O interstitial at the Σ3 [1-10](111) symmetrical tilt boundary of bcc Mo, one O per 0.17 nm² of grain boundary, 0 K tensile test along the boundary normal without Poisson contraction, 30-site bicrystal, smallest width 4.5 Å, boundary separation 14 Å, strain referenced to the pristine bicrystal length, tensile positive
functional: GGA-PBEsol
remark: not fully relaxed
σnn(ε = 18%): 16.3 GPa
σnn(ε = 21%): 16.9 GPa

Cl substituting for Cu at the Σ5 (310)[001] symmetric tilt grain boundary in fcc Cu, one Cl atom per 0.20 nm² of boundary, pulled along its normal at 0 K with the lateral lattice held, 40-site bicrystal 3.6 Å across at its narrowest with boundaries 12 Å apart, strain counted from the clean bicrystal's length, tension positive
functional: RPBE
σnn(ε = 0%): -4.8 GPa
σnn(ε = 3%): -0.6 GPa
σnn(ε = 6%): 2.9 GPa
σnn(ε = 9%): 5.5 GPa
σnn(ε = 9.75%): 5.9 GPa
σnn(ε = 10.5%): 5.2 GPa